1. Gd2TiO5 [P21/c], (100) surface: band alignment (HSE06, as a correction to r2SCAN) (remark: about 0.8 eV more on a face of like energy) barrier for holes from GaAs by HSE06 1.91 eV
2. YHfTaO6 [P212121], (201) facet, against: GaAs: band alignment (HSE06, as a correction to r2SCAN) (remark: about 0.8 eV more on a face of like energy) barrier for holes from GaAs by HSE06 2.13 eV